First-principles data

crystal  space group  system  theory  remark  result  observed
CaScSb  I4/mmm  (001) surface, 16.0 Å film  DFT-PBEsol  -  surface energy per unit area 0.48 J m⁻²  -
Co2CuNi3Pt  No. 2  -  DFT-r2SCAN  -  E_form -0.01 eV atom⁻¹  -
(010) Ge3O4 surface  No. 55  film 8.4 angstroms in thickness  DFT (LDA)  -  E_vac − E_CBM 4.08 eV  -
BaAg2BSe4  I-42m  -  DFT (LDA)  doubtful: it includes the strain energy of another functional's geometry  E_form -0.65 eV atom⁻¹  -
Pd4AgO8  C2/m  S substituting for O (site 2 of 3), 1 in 16  DFT-PBEsol  -  density of states within about 0.4 eV of the Fermi energy 0.447 states/eV per atom  -
(11-20) anti-CdCl2-type Cs2O surface  -  film 6.2 angstroms in thickness  DFT-PBEsol  -  IP 2.41 eV  -
Ba6HfO8  No. 225  neutral native oxygen interstitial, 30-atom simulation cell, with respect to the elemental phases  DFT (LDA)  doubtful: it includes the strain energy of another functional's geometry  formation energy -0.80 eV  -
AsH2MnO5  No. 15  neutral arsenic vacancy, 36-atom simulation cell, with respect to the elemental phases  DFT-r2SCAN  not the ground state  formation energy 9.63 eV  -
N5Sc4Ti  No. 139  -  DFT-PBEsol  -  density of states within about 0.4 eV of the Fermi energy 0.156 states/eV per atom  -
ordered Na0.5Li0.5NbSe2  No. 164  -  DFT-PBEsol  without LO-TO splitting  highest-frequency Γ mode without LO–TO splitting 372 cm⁻¹  -
BiTi7  No. 139  neutral titanium vacancy (next to 4 Bi and 8 Ti), supercell of 32 atoms  DFT-HSE06  -  density of states within about 0.4 eV of the Fermi energy 0.828 states/eV per atom  -
GaPdY2  No. 123  -  N12  doubtful: it includes the strain energy of another functional's geometry  E_form -0.72 eV atom⁻¹  -
(110) AsLaP surface  No. 14  film 10.1 angstroms in thickness  DFT-r2SCAN  -  electron work function 3.59 eV  -
SiTaW  No. 62  -  MS0  -  density of states within about 0.4 eV of the Fermi energy 0.584 states/eV per atom  -
NiAl7  Fm-3m  neutral Al vacancy (next to 10 Al and 2 Ni), 64-atom cell  HSE12  doubtful  density of states within about 0.4 eV of the Fermi energy 0.365 states/eV per atom  -
MoSe4Zr  -  substitutional bismuth on the selenium site (next to 2 Mo and 1 Zr) in a sheet, on 1 of 24 sublattice sites  DFT-HSE06  doubtful: a missing or small moment may come from starting with too little spin, or none  electron work function 5.70 eV  -
(010) ordered Hg0.5Zn0.5S0.25Te0.75 surface  No. 8  film 8.7 angstroms in thickness  DFT-HSE06  -  surface energy per unit area 0.14 J m⁻²  -
Ba5Bi2P  No. 2  substitutional carbon on the phosphorus site, on 1 of 4 sublattice sites  BEEF-vdW  -  density of states within about 0.4 eV of the Fermi energy 0.582 states/eV per atom  -
BaPPd  No. 198  -  OFR2  -  density of states within about 0.4 eV of the Fermi energy 0.437 states/eV per atom  -
ordered Cd0.25Hg0.75Se0.75Te0.25  No. 160  substitutional sulfur on the tellurium site, on 1 of 4 sublattice sites  optPBE-vdW  -  computed highest occupied to lowest unoccupied eigenvalue gap 0.000 eV  -
S4Se6Sn3Ti2  No. 1  substitutional aluminum on the tin site (next to 2 S and 4 Se), on 1 of 6 sublattice sites  DFT (LDA)  -  computed highest occupied to lowest unoccupied eigenvalue gap 0.000 eV  -
D88 Si3Ti5  -  -  DFT-PBEsol  -  cell parameter a 7.402 angstrom; c lattice constant 5.071 angstrom  a = 7.45, c = 5.12 Å (D8_8)
(10-10) Al2B6Mg surface  No. 191  film 13.6 angstroms in thickness  DFT-r2SCAN  doubtful  electron work function 5.13 eV  -
(11-20) AgCl surface  No. 160  film 10.4 angstroms in thickness  DFT-PBEsol  -  mean nearest-neighbor separation 2.465 angstrom; slab thickness d between the centres of the outermost atoms 9.095 angstrom; shortest interatomic distance d_min 2.430 angstrom  -
Ba2Ir2SnSi  P4mm  Bi substituting for Sn, 1 in 4  DFT-r2SCAN  doubtful: it includes the strain energy of another functional's geometry  energy of substitution 0.21 eV  -
ordered Sn0.4375Si0.5625  No. 8  neutral tin vacancy (site 5 of 7), supercell of 48 atoms  DFT (LDA)  doubtful: a label or description may not fit the structure that was computed  net μ_spin per cell 0.002 μB; maximum spin magnetic moment on a single atom 0.001 μB  -
(110) BaLa2Zn3 surface  No. 123  film 5.3 angstroms in thickness  DFT-r2SCAN  -  mean nearest-neighbor separation 3.075 angstrom; slab thickness d between the centres of the outermost atoms 3.232 angstrom; shortest interatomic distance d_min 2.970 angstrom  -
(100) ordered CdS0.4Se0.6 surface  No. 5  film 14.2 angstroms in thickness  DFT-HSE06  -  computed bandgap energy 1.64 eV  -
As2BaHf  No. 166  neutral hafnium-on-barium antisite, 28-atom simulation cell, with respect to the elemental phases  DFT-PBEsol  -  formation energy 1.88 eV  -
(010) ordered Hg0.5Zn0.5Se surface  No. 8  film 4.1 angstroms in thickness  SG4  doubtful: it includes the strain energy of another functional's geometry  surface energy per unit area 0.18 J m⁻²  -
δ-AuSn  No. 194  substitutional ruthenium on the gold site, on 1 of 16 sublattice sites  DFT-r2SCAN  -  cell parameter a 4.318 angstrom; c lattice constant 5.600 angstrom; mean distance between the dopant and its 8 nearest neighbours 2.743 angstrom; lattice volume change on a per-atom basis -1.696 %  -
AgTe2Tl3  No. 14  substitutional mercury on the thallium site (12-fold site), on 1 of 12 sublattice sites  DFT-r2SCAN  -  energy of substitution 1.00 eV  -